Simulation summary

formula, symmetry, case, functional, remark, result
GeSi3C, R3m, "Al substituting for Si (site 3 of 6), 1 in 18", PBEsol, doubtful: it relaxed to a cell whose proportions differ from the given one's by over 8%, density of states within about 0.4 eV of the Fermi energy 0.176 states/eV per atom
ordered Mg0.25Cd1.75Si, P-43m, -, MS-PBEl, -, density of states within about 0.4 eV of the Fermi energy 0.200 states/eV per atom; ΔE_mix vs. Fm-3m Mg2Si and Fm-3m Cd2Si -5.367 meV per atom
Ca2Zn3Ga4Si, C222, -, r²SCAN, -, density of states within about 0.4 eV of the Fermi energy 0.232 states/eV per atom
SrY2Ag2Al7, C2/m, -, PBEsol, -, density of states within about 0.4 eV of the Fermi energy 0.415 states/eV per atom